compound; symmetry; functional; ΔHf [eV per atom]
Cs3RbTlAl3S8; P-1; r2SCAN; -1.36